Calculated properties

With derived from perturbation theory for the dielectric response (r2SCAN), we obtain for molybdenum(IV) selenide (space group No. 157) a largest principal refractive index of 5.37 and an average transverse effective charge of molybdenum of 2.34 e. With HSE06, we obtain for rhombohedral germanium monotelluride a calculated smallest direct band-gap energy Eg,dir of 0.98 eV. Calculations on AsCsO6W (space group No. 70) with DD-r2SCANH with spin-orbit coupling yield a calculated electronic band gap of 6.39 eV. With HSE06, we obtain for BiLi3O6Zn2 (space group No. 12) a calculated smallest direct band-gap energy Eg,dir of 3.38 eV, a ρ of 6.29 g cm⁻³ and a signed distance to the hull of all other phases (positive above) of 28 meV atom⁻¹.